First-principles data

We ran revPBE on the (0001) facet of rhombohedral yttrium oxyfluoride (space group R3̄m, no. 166) (12.5 Å film) (remark: doubtful: it includes the strain energy of another functional's geometry) and found that its surface energy σ is 0.73 J/m2. We ran PET-OMat-S (machine-learned potential) on the (11-20) surface of InB3P2Sb2 (space group R3m) (5.6 Å film) and found that its surface energy σ is 0.69 J/m2. When the (101̄0) facet of NiAs-type zirconium monotelluride (space group P6₃/mmc, no. 194) (12.8 Å film) is calculated with PET-OMAD-S (machine-learned potential), the surface energy σ is 0.75 J/m2. When the (111) facet of antifluorite potassium hexabromoplatinate (5.8 Å film) is calculated with SCAN (remark: doubtful: it includes the strain energy of another functional's geometry), the surface energy σ is 0.08 J/m2. When the (311) facet of aluminum (8.5 Å film) is calculated with LDA (remark: doubtful: it includes the strain energy of another functional's geometry), the surface energy σ is 1.25 J/m2. In the lab, Al (fcc, Fm-3m) shows a mean surface energy of 1.169 J/m² (polycrystal, ultrasonic measurement). When the (100) facet of Pb2 S1 Se1 (space group P4/nmm, no. 129) (8.5 Å film) is calculated with PBEsol, the surface energy σ is 0.33 J/m2. When the (110) facet of rock-salt lanthanum monoselenide (12.8 Å film) is calculated with PET-OMAD-S (machine-learned potential), the surface energy σ is 0.70 J/m2. When the (010) facet of Al2 Co1 Cu1 (space group Cmmm, no. 65) (5.6 Å film) is calculated with r²SCAN (remark: doubtful: it includes the strain energy of another functional's geometry), the surface energy σ is 2.09 J/m2. We ran rigid-ion Morse (force field) on the (0001) facet of ilmenite magnesium metastannate (18.8 Å film) and found that its surface energy σ is 0.98 J/m2. When the (112̄0) facet of Pb1 S1 Sn1 Te1 (space group R3m, no. 160) (8.8 Å film) is calculated with PW91 (remark: doubtful: it includes the strain energy of another functional's geometry), the surface energy σ is 0.18 J/m2. We ran PBE on the (112̄0) facet of Ga2 Y1 (space group P6/mmm, no. 191) (8.5 Å film) and found that its surface energy σ is 1.18 J/m2. We ran PBEsol on the (100) facet of molybdenum diphosphide (space group C2/m, no. 12) (14.9 Å film) (remark: doubtful: it includes the strain energy of another functional's geometry) and found that its surface energy σ is 1.71 J/m2.